Nb3GaC2 (P6_3/mmc) | SevenNet-0 (machine-learned potential) | bulk modulus: 188 GPa
ordered NaIn0.5Al0.5Se2 (I-4) | PET-OMat-S (machine-learned potential) | bulk modulus: 27 GPa
ScV2Ga4 (I4/mmm) | DFT (r2SCAN) | bulk modulus: 132 GPa
Pd6PbSb (Cm) | MACE-MPA-0 (machine-learned potential) | bulk modulus: 137 GPa
MnFe3B4 (Pmm2) | DFT (r2SCAN) (remark: doubtful) | bulk modulus: 242 GPa
selenium (Se) (Pm-3m) | HISS | bulk modulus: 87 GPa; vs experiment: Se (P3121): bulk modulus = 8.3 GPa (298 K)
CoNi6Cu5 (Immm) | PET-OMat-S (machine-learned potential) | bulk modulus: 179 GPa
BeZn6Te7 (R3) | PET-OMAD-S (machine-learned potential) | bulk modulus: 50 GPa
Ga5NPAs3 (Cm) | PET-OMat-S+D3(BJ) (machine-learned potential) | bulk modulus: 80 GPa
Ta5WRu6 (Immm) | SevenNet-l3i5 (machine-learned potential) | bulk modulus: 252 GPa
Rb2LiInH6 (Fm-3m) | DFT (PBEsol) | bulk modulus: 28 GPa
NbRu2Li (Fm-3m) | DFT (PBEsol) | bulk modulus: 200 GPa
PbHgSe2 (P3m1) | PET-OMAD-S (machine-learned potential) | bulk modulus: 44 GPa
CoRuAgCu (Pmm2) | SevenNet-0 (machine-learned potential) | bulk modulus: 143 GPa
AuPO2 (Pm) | rev-vdW-DF2 | bulk modulus: 45 GPa
MnSTe (F-43m) | hybrid DFT (HSE06) | bulk modulus: 74 GPa
ordered Mg0.5Zn0.5S0.25Te0.75 (R3m) | DFT (PBEsol) | bulk modulus: 45 GPa
Na2ZrTeO6 (R-3) | MACE-MPA-0 (machine-learned potential) | bulk modulus: 116 GPa
LiHg2TlS4 (I-42m) | SG4 | bulk modulus: 44 GPa
Cr2O (Pbcn) | DFT (r2SCAN) | bulk modulus: 273 GPa
ZrAgGa (P-62m) | PET-MAD-S 1.6 (machine-learned potential) | bulk modulus: 117 GPa
Mg4Pd3Zn (R-3m) | DFT (PBEsol) | bulk modulus: 91 GPa
VMoB2 (Amm2) | PET-OMat-S (machine-learned potential) | bulk modulus: 282 GPa
SrPtPb (P-6m2) | MACE-MPA-0 (machine-learned potential) | bulk modulus: 46 GPa